Calculated properties

At the r²SCAN+rVV10 level, a free-standing (110) slab of tetragonal (P42/nmc) Hf0.5Zr0.5O2 with 6 cation layers (indices based on a 3.6 × 3.6 × 5.2 Å unit cell, layered Hf/Zr ordering, 3 adsorbed H2O per face, 26 Å² surface cell) (remark: not checked against measurements; some molecules are loosely bound and turn easily; sensitive to the arrangement of H) shows an average metal–oxygen bond distance for O bonded to 4 cations on the side with the lower vacuum level of 2.23 Å, a mean net Bader charge of O with 4 nearest-neighbor cations at the face with the lower E_vac of -1.33 e, an average bond length of 2-fold cation-coordinated OH at the termination with the lower vacuum level of 2.21 Å, an average Bader charge of OH bridging 2 cations on the termination with the lower vacuum level of -0.68 e and a mean Bader charge of H2O bound to no cations (at the face with the lower vacuum level) of -0.02 e.
According to r²SCAN+rVV10, a free-standing (001) slab of polar orthorhombic (Pca21) HfO2 with 6 cation layers (polar axis: c, substitution: O → NH, number per face per cell: 1, cell area: 26 Å², face labels: by as-cut polarization) (remark: not checked against measurements; the film left that phase as it relaxed, and what it became depends on the search) has an average metal–oxygen bond distance for O bonded to 4 cations at the positively poled surface of 2.22 Å and an average Bader charge on O atoms bonded to 4 cations at the positively polarized surface of -1.36 e.
At the r²SCAN+rVV10 level, a free-standing (111) slab of polar orthorhombic (Pca21) ZrO2 with 5 cation layers (c as the polar axis, uptake of 1 HF per surface in a 46 Å² cell) (remark: not checked against measurements; it may have no barrier to the lower form; only metastable) shows a mean bond distance from O to its 4 nearest-neighbor cations at the surface the polarization points away from of 2.20 Å, a mean Bader charge qB of oxygen with 4 cation neighbours at the negatively polarised face of -1.34 e, a mean metal–OH distance for OH bonded to 2 metal atoms at the negative polar face of 2.17 Å and an avg. Bader partial charge of OH (bound to 2 cations, negative polar surface) of -0.67 e.